First-principles data

| crystal | symmetry | system | method | remark | result |
|---|---|---|---|---|---|
| amorphous SiO2 with 4.1 OH per nm² | - | band of the antisymmetric C-H stretch of CH3 bonded to C (4 modes per cell) at the reacting site before the step O-H* + (O)2Hf(NEtMe)2* → (O)3Hf(NEtMe)* + HNEtMe (earlier: Hf(NEtMe)4 binds at O-H and loses NEtMe as HNEtMe, then the grafted group loses NEtMe as HNEtMe to another O-H), 1.5 nm² cell | r²SCAN+rVV10 | such values missed their lab check in r2SCAN+rVV10; one small patch, and a learned potential made the glass | harmonic vibrational frequency (intensity-weighted average) 3100 cm^-1; anharmonic wavenumber ν̃_anh (Morse approximation) 2972 cm^-1; harmonic wavenumber with deuterium substituted for hydrogen 2294 cm^-1 |
| antipolar o-ZrO2 (Pbca) doped with 6.25 cat.% La and with H on 3.12% of the anion sites | - | no applied stress, one SQS realization with cell contents Zr30La2O62H2 | HSE06 on r²SCAN+rVV10 geometries | not checked against measurements | highest occupied level relative to that of the polar Pca2_1 phase, aligned at the anions -0.03 eV; conduction-band offset relative to the polar Pca21 phase (anion-aligned) -0.16 eV |
| amorphous mixed oxide of indium, gallium and zinc in the atomic proportions 2:1:2 | - | O atom (neighbours Zn at 1.99 Å (which has 4 O), In at 2.06 Å (5 O), In at 2.14 Å (6 O)), pristine, quenched model 4, 1 eV broadening, energies calibrated against the measured ZnO peak | r²SCAN with half a core hole | not checked against measurements; a learned potential made the glass | cross section at the 1st of 5 maxima in the O K-edge NEXAFS spectrum 0.88 Mb; oxygen K-edge photoabsorption cross section at peak 2 of 5 0.88 Mb; O K-edge XANES intensity at the top of peak 3 of 5 (as a cross section) 0.84 Mb; cross section at the 4th of 5 maxima in the O K-edge XANES 0.81 Mb; cross section at the 5th of 5 maxima in the O K-edge XANES 0.57 Mb |
| structurally distorted (100)-oriented cubic TaN with a bare surface | - | Zr atom (bonded to 3 N and 5 C, and to N of the surface) of intact adsorbed ZrCp(NMe2)3, surface concentration Γ = 0.65 nm⁻² | r²SCAN ΔSCF on r²SCAN+rVV10 geometries | its lab check passed, but had no case like this; the thin slab distorts; the surface is metastable, as it has a lower form; the slab is probably too thin, so it may be 0.4 eV off; its calibration, in a metal, may not carry over; less sure for a transition metal in a compound | Zr 3d5/2 binding energy (referenced to the Fermi level, calibrated to one measured line) 180.54 eV |
| S2W | - | primary S recoil, 2H, atom with 3 W neighbours, 168-atom supercell, 0 K, lattice constants from r2SCAN+rVV10, PKA direction ≈3° from [11-20], 47° from the direction to a bonded neighbour, path passing 0.2 Å from the S atom 3.2 Å along it | r²SCAN molecular dynamics | not checked against measurements | E_stored (relaxed defects, E_PKA = 24.8 eV) 6.46 eV |
| a-InZnO (In:Zn = 1:1) | - | O atom (bonded to 2 In and 2 Zn at 2.00 to 2.21 Å), quenched sample no. 7, free of defects | HSE06 on r²SCAN geometries | such values missed their lab check; a learned potential made the glass | C_Q(¹⁷O) 3.93 MHz |
| Cu | Fm-3m | randomly placed Ga atoms on Cu sites, 12.0 per 100 lattice sites | PBEsol | - | typical nearest-neighbor distance d(Ga–Ga) 2.73 angstrom; typical nearest-neighbor distance from Ga to Cu 2.50 angstrom; typical nearest-neighbor distance d(Cu–Cu) 2.51 angstrom |
| Bi/Sc co-doped SrTiO3 perovskite (1 Bi replacing Sr and 1 Sc replacing Ti per 8 f.u.) | - | one quasi-random cell, stress-free, space group R3, pseudocubic axes a ≤ b ≤ c | PBEsol on r²SCAN+rVV10 geometries | this method missed its lab check | ε_∞ along a 5.84; ε^∞_bb 5.84; high-frequency dielectric constant along c 5.84 |
| ordered Hf0.5Zr0.5O2 | Pc, No. 7 | Mg-for-Hf substitution paired with a Sr-for-Hf substitution (MgHf–SrHf), ferroelectric orthorhombic phase with alternating (001) planes of Hf and Zr, q = 0 | r2SCAN | - | O Bader charge (one atom, 1.6 Å from the defect center) -0.76 e; O Bader charge (one atom, 2.3 Å from the defect center) -1.31 e; O Bader charge (one atom, 2.4 Å from the defect center) -1.38 e; avg. Bader charge (2 O sites, 2.6 Å from defect center) -1.33 e; O Bader charge (one atom, 2.7 Å from the defect center) -0.73 e; O Bader charge (one atom, 2.9 Å from the defect center) -0.78 e |
| antipolar orthorhombic (Pbca) ZrO2 with Mg on 6.25% of the cation sites and Ta on 12.5% of the cation sites | - | stress-free, one quasi-random Zr26Ta4Mg2O64 cell | LDA | not checked against measurements | minimum pseudocubic lattice parameter 4.959 angstrom; intermediate axis length of the pseudocubic unit cell 5.009 angstrom; longest cell edge in the pseudocubic setting 5.183 angstrom |
| Nb | Im-3m | Be migration by the interstitial mechanism | r2SCAN | - | Bader charge of Be in the lowest-energy configuration 0.05 e; μ(Be) in the lowest-energy state 0 μB; defect relaxation volume in the ground state 13.1 Å^3; shortest Be–Nb interatomic distance in the most stable configuration 2.21 angstrom |
| amorphous mixed oxide of indium, gallium and zinc in the atomic proportions 10:1:1 | - | O atom (bonded to 4 In at 2.14 to 2.26 Å), quenched sample no. 7, free of defects | r2SCAN | such values missed their lab check; a learned potential made the glass | C_Q(¹⁷O) 2.73 MHz; EFG tensor asymmetry 0.25 |
| amorphous mixed oxide of indium, gallium and zinc in the atomic proportions 3:2:1 | - | O atom (bonded to 3 In and 1 Ga; 2.53 Å from the defect) at an O vacancy holding one H (charge -1; as H on metal; the missing O was bonded to 2 In and 2 Ga; nearest metals Ga at 1.6 Å, In at 2.1 Å, Ga at 2.2 Å, In at 2.8 Å and Zn at 3.4 Å) | LAK on r²SCAN geometries | such values missed their lab check; a learned potential made the glass; it may ionize in a larger cell; metals trap two of the electrons, and in HSE06 such forms are almost never as stable as charge +1 | C_Q(¹⁷O) 2.27 MHz |
| reaction Rh(C2H4)2(Cp)* → Rh(C2H4)2* + (Cp)* on Rh(111) precovered with 1.9 (Cp) per nm² | - | A = 1.57 nm² | rev-vdW-DF2 | this method missed its lab check on clean surfaces' barriers; any barrier to entering the layer is left out; only an estimate, as no saddle converged | transition-state energy referenced to the vapor-phase reactant -0.18 eV |
| bare (0001)-oriented titanium surface | - | O atom (in O2Ru; bonded to Ru, and to 3 Ti of the surface; one of 2 alike) of reacted RuO4 (split into ORu (on Ti) and 3 × O (on Ti)), surface concentration Γ = 0.84 nm⁻² | RPBE ΔSCF on r²SCAN+rVV10 geometries | not checked against measurements; other products may be lower | O 1s binding energy shift relative to O bonded to Ru in gas-phase RuO4 (work function of the adsorbate-free surface added) -4.08 eV |
| a single Sb adatom on Fe(100) | - | - | RPBE | - | nearest-neighbor Fe distance at the lowest-energy site 2.67 angstrom; vertical adatom height in the most favourable adsorption site, referenced to the clean surface's outermost atom 1.60 angstrom; Bader charge q in the most favorable site -0.41 e; magnitude of the Hirshfeld atomic spin population N↑ − N↓ of the adatom at the minimum-energy site 0.01 μB |
| hexagonal La2O3 | P-3m1, No. 164 | Zn-for-La substitution (ZnLa), charge -2, spin 1/2, about Cs symmetry, nucleus: La with 7 O at 2.34 to 2.76 Å, 6.16 Å from the atom with the most spin | HSE06 | this charge is never the stable one; the isotropic part lacks core polarization | ¹³⁹La Fermi contact hyperfine coupling 30.5 MHz; b(¹³⁹La) (A∥ = a_iso + 2b) 0.21 MHz |
| P-substituted Si site at the tetragonal MoSi2(110)–β-Si3N4(0001) coincidence-lattice interface | - | solute on an Si site 3.4 Å from the interface, one per 0.53 nm², 3:1 cell match, 29.9° rotation, Si3N4 strain 3.1% and 2.8% | r2SCAN | not checked against measurements; an idealized interface, with no sites tried inside the Si3N4 | segregation energy from substitutional solution in the MoSi2 bulk (negative when the solute is bound) -0.77 eV |
| MFM capacitor at 0 V (ferroelectric: Pca21 Hf0.5Zr0.5O2 (111), both electrodes: Pt (111)) | - | 6 cation planes thick, ordered alloy, fcc Pt strained to fit the film, abrupt single-domain model, polarization counted from cubic fluorite, with 1/2 O removed and 1/2 N added for each outermost cation at its top interface, polarized away from the top interface | PBEsol on r²SCAN+rVV10 geometries | the same calculation in HSE06 missed its lab check | electron Schottky barrier height with polarization pointing away from the interface 1.79 eV; n-type SBH (polarization into the interface) 2.02 eV; hole barrier height for polarization directed away from the interface 2.24 eV; hole barrier height for polarization directed toward the interface 2.01 eV |
| adsorbed Ru(acac)3 on RuAl(110) (Al/Ru termination) | - | acac: acetylacetonate | rev-vdW-DF2 | this method missed its lab check on binding energies | ΔG of adsorption at 200 °C and a pressure of 10 Pa, harmonic adsorbate model -2.23 eV; ΔG of adsorption at 300 °C and a pressure of 10 Pa, harmonic adsorbate model -1.85 eV; ΔG of adsorption at 400 °C and a pressure of 10 Pa, harmonic adsorbate model -1.47 eV |
| zinc-blende InP | F-43m | Be on In's site next to a vacancy of P, charge 0, Cs symmetry, local vibrational mode: the 2nd highest of 9 | PBEsol at r²SCAN's lattice | - | harmonic vibrational frequency (64-site supercell, single k-point) 547 cm^-1 |
| gaseous Te(OMe)2 | - | name: dimethoxotellurium | binary-encounter-Bethe (BEB) theory on G0W0 levels//ωB97X-D3(BJ) | not checked against measurements | electron-impact total ionization cross section (TICS) at 70 eV 14.7 Å²; electron-impact total ionization cross section (TICS) at 100 eV 14.3 Å²; electron-impact total ionization cross section (TICS) at 200 eV 11.4 Å²; electron-impact total ionization cross section (TICS) at 500 eV 6.68 Å²; electron-impact total ionization cross section (TICS) at 1000 eV 4.05 Å² |
| an O vacancy near the interface of amorphous ZrO2 on amorphous Al2O3 | - | 2.0 Å into the amorphous ZrO2 from interface 1, at a site bonded to 3 Zr | HSE06 | one site in one model; the glass itself may hold the carrier; the defect moves or rebonds away from this site; not converged with the cell's size; a lower structure may be missing; this method missed its lab check | +2/0 trap level above the valence band edge of amorphous ZrO2 4.30 eV; trap level (+2/0) below E_C of a-ZrO2 0.77 eV; +2/0 trap level above the valence band edge of amorphous Al2O3 4.34 eV; trap level (+2/0) below E_C of a-Al2O3 1.10 eV |
| Ga at an Ti site in a-Ti47N33O20 | - | mean of the per-site values | PBEsol on r²SCAN geometries | not checked against measurements; a learned potential made the glass | substitutional energy with respect to bulk gallium and bulk titanium 3.91 eV |